the reaction Al(acac)I2* → Al(acac)I* + I* on Al-terminated Ni2Al3(10-11) (acac: acetylacetonate) was studied in harmonic transition-state theory on RPBE//rev-vdW-DF2 (remark: no saddle, as the path falls straight to the products), where its log10 of the forward rate constant in s⁻¹ (200 °C) equals 12.3, its log10 of the forward rate constant in s⁻¹ (300 °C) equals 12.3, its log10 of the forward rate constant in s⁻¹ (400 °C) equals 12.3, its log10 of the backward rate constant in s⁻¹ (300 °C, per site at unit coverages) equals 6.4 and its log10 of the reaction probability per collision from the gas (300 °C) equals -0.2. the step Al(C₂H₅)₃Cl* → Al(C₂H₅)₂Cl* + C₂H₅* on the θ phase of CuAl₂, (101) facet, Al/Cu-terminated was studied in harmonic transition-state theory on r2SCAN+rVV10//rev-vdW-DF2 (remark: the same calculation in rev-vdW-DF2 missed its lab check on barriers; an earlier saddle may be higher; only an estimate, as no saddle converged), where its log10 of the forward rate constant in s⁻¹ (200 °C) equals 10.7, its log10 of the forward rate constant in s⁻¹ (300 °C) equals 11.1, its log10 of the forward rate constant in s⁻¹ (400 °C) equals 11.3 and its log10 of the backward rate constant in s⁻¹ (300 °C, per site at unit coverages) equals 1.7. Within harmonic transition-state theory on rev-vdW-DF2, the elementary step SiFCH₃* → SiCH₃* + F* on the Si-terminated (210) surface of HfSi (cell with b < c < a) (remark: this method missed its lab check on barriers) is found to have a log10 of the forward rate constant in s⁻¹ (200 °C) of 11.4, a log10 of the forward rate constant in s⁻¹ (300 °C) of 11.6, a log10 of the forward rate constant in s⁻¹ (400 °C) of 11.8 and a log10 of the backward rate constant in s⁻¹ (300 °C, per site at unit coverages) of 11.3. the reaction Ni(CH2CHCH2)(Cp)* + H* → Ni(CH2CHCH2)* + CpH* on Ni/Si-terminated NiSi(010) (axes b < a < c) was studied in harmonic transition-state theory on r2SCAN+rVV10//rev-vdW-DF2 (remark: the same calculation in rev-vdW-DF2 missed its lab check on barriers; the saddle is only one stage's, and another may be higher; DFT didn't follow the whole path), where its log10 of the forward rate constant in s⁻¹ (200 °C, per site at unit coverages) equals -1.6, its log10 of the forward rate constant in s⁻¹ (300 °C, per site at unit coverages) equals 1.0, its log10 of the forward rate constant in s⁻¹ (400 °C, per site at unit coverages) equals 2.8 and its log10 of the backward rate constant in s⁻¹ (300 °C, per site at unit coverages) equals -14.0.